First-principles data

formula; symmetry; functional; remark; compression modulus [GPa]; measured
Sr₂ScBiO₆; P4/mmm; SevenNet-0 (machine-learned potential); -; 116; -
In₂AuSb₃; P3̄m1; DFT-PBEsol; -; 57; -
ordered Ga₀.₈Al₀.₂As₀.₂P₀.₂Sb₀.₆; Cm; PET-MAD-S 1.6+D3(BJ) (machine-learned potential); -; 60; -
MnFeNi; P3m1; MEAM (force field); -; 164; -
simple cubic elemental bismuth; Pm3̄m; DFT-PBEsol; -; 53; Bi (R-3m): bulk modulus = 31.3 GPa (cast)
ordered W₀.₂₅Mo₀.₇₅S₁.₅Se₀.₅; Cm; GFN1-xTB (tight binding); doubtful: it relaxed to a cell whose proportions differ from the given one's by over 8%; 53; -
ZrSSe; P3̄m1; PBE+D3(BJ); -; 42; -
Hf3ZrSe8; Amm2; SevenNet-0 (machine-learned potential); -; 95; -